Calculated properties

## a-In–Ga–Zn–O with cation ratio In:Ga:Zn = 2:3:1, O atom (of those within 4 Å) whose 1s level changes most at an O vacancy (charge +2)
r2SCAN ΔSCF results
remark: not checked against measurements; a learned potential made the glass; some sites include a lasting rearrangement of the glass
site-to-site variation (1σ) in the O 1s core-level shift across 36 sites: 0.49 eV

## a-In–Ga–Zn–O with cation ratio In:Ga:Zn = 3:1:1, O atom (of those within 4 Å) whose 1s level changes most at an O vacancy (charge +2)
LAK ΔSCF on r2SCAN geometries results
remark: not checked against measurements; a learned potential made the glass; some sites aren't minima in HSE06; some sites include a lasting rearrangement of the glass
site-to-site variation (1σ) in the O 1s core-level shift across 34 sites: 0.36 eV

## amorphous InGaZnO4 generated with a cooling rate of 3 K/ps, O atom (of those within 4 Å) whose 1s level changes most at an O vacancy holding one H (charge -1; with two electrons trapped on metals)
LAK ΔSCF on r2SCAN geometries results
remark: not checked against measurements; a learned potential made the glass; some sites may ionize in a larger cell; some sites include a lasting rearrangement of the glass; most sites are probably less stable than at charge +1
site-to-site variation (1σ) in the O 1s core-level shift across 29 sites: 0.38 eV

## a-Ga-Zn-O (cation ratio Ga:Zn = 1:1), hydroxyl's O at an O vacancy holding two H (charge +2)
r2SCAN ΔSCF results
remark: a learned potential made the glass; some sites include a lasting rearrangement of the glass
site-to-site variation (1σ) in the O 1s core-level shift across 8 sites: 0.28 eV